DFT results

GeS3Sc4 in No. 139; r2SCAN; λ⟨ω²⟩ (r2SCAN, with any SOC correction) 216 meV²; ω_log (r2SCAN, with any SOC correction) 23.2 meV